Crystal  Symmetry  Case  Functional  Minimum Ag–N interatomic distance in charge state -1 [Å]  off-center distance of the Ag dopant, charge state -1 [Å]  Minimum Ag–N interatomic distance in charge state -2 [Å]  off-center distance of the Ag dopant, charge state -2 [Å]
ordered In0.125Al0.875N  #8  Ag_Al, ordered-alloy cell, site 2a, N coordination number 4, mean interatomic distance to these N atoms 1.91 Å  r2SCAN  2.16  0.03  2.27  0.13